DFT results

At the r2SCAN meta-GGA level, sodalite-type OZn shows a lowest optical phonon at the zone centre (negative if imaginary) of 89.01 cm⁻¹, a mean lattice thermal conductivity at 300 K of 17.52 W/(m K) and a mean lattice thermal conductivity at 300 K with a single isotope of each element of 18.32 W/(m K). As measured, OZn (wurtzite, P63mc) has a thermal conductivity of 0.54 W/(cm K) (approximate value).
At the DFT-LDA level, Ga$_3$MgO [Pm$\bar{3}$m, #221] shows an energy of formation of -0.29 eV per atom.